At the transition-state theory on rev-vdW-DF2//r²SCAN+rVV10 level, the reaction [C4H10N]* + MoCl5 → Cl* + [C4H10N]MoCl4 at a full inhibitor layer of butylamine (bound by BuNH2 → C4H10N* + ½ H2; 6.1 per nm²) on clean tungsten (110) surface (1.48 nm² slab cell, gas phase at 10 Pa) (remark: not checked against measurements; each molecule is taken to wait as the bound ion; from a constrained structure, not a true saddle; the top may be a constrained point on the way into the layer; with estimated vibrations) shows a log10 γ (γ = reaction probability per collision) at 400 °C of -11.2.
According to transition-state theory on r²SCAN+rVV10, the reaction [CH3O]* + Ru(tmm)(CO)3 → [CH3O]Ru(tmm)(CO)2* + CO (Ru(tmm)(CO)3 = tricarbonyl(trimethylenemethane)ruthenium) at a full inhibitor layer of trimethoxy(propyl)silane (bound by Si(nPr)(OMe)3 → SiC5H13O2* + CH3O*; 1.7 per nm²) on clean TiN(100) surface (1.78 nm² slab cell, gas phase at 10 Pa) (remark: not checked against measurements; from a constrained structure, not a true saddle; the constraint may raise the top; with estimated vibrations) has a log10 γ (γ = reaction probability per collision) at 250 °C of -21.8.
According to transition-state theory with Eckart tunneling on ωB97M-V//ωB97X-D3(BJ), the gas-phase reaction MoH2Cp2 + HOSiH2OSiH2OH → MoH(OSiH2OSiH2OH)Cp2 + H2 (path: proton relay through the neighboring OH; second reactant: a molecular model of a pair of neighbouring silanols; surface modeled: silica) (remark: not checked against measurements; the direct proton transfer may be lower) has a log10 of the fraction of collisions leading to reaction at 100 °C (high-pressure limit) of -28.7, a log10 of the fraction of collisions leading to reaction at 200 °C (high-pressure limit) of -24.1, a log10 of the fraction of collisions leading to reaction at 300 °C (high-pressure limit) of -21.1 and a log10 of the fraction of collisions leading to reaction at 400 °C (high-pressure limit) of -19.0.
According to transition-state theory with Eckart tunneling on ωB97M-V//ωB97X-D3(BJ), the gas-phase reaction Si(CH3)3(OCH3) + Si(OH)(NH2)3 → Si(CH3)3(OSi(NH2)3) + CH3OH (second reactant: a molecular model of a silanol on nitride; surface modeled: silicon nitride) (remark: not checked against measurements) has a log10 of the fraction of collisions leading to reaction at 100 °C (high-pressure limit) of -22.3, a log10 of the fraction of collisions leading to reaction at 200 °C (high-pressure limit) of -19.2, a log10 of the fraction of collisions leading to reaction at 300 °C (high-pressure limit) of -17.2 and a log10 of the fraction of collisions leading to reaction at 400 °C (high-pressure limit) of -15.7.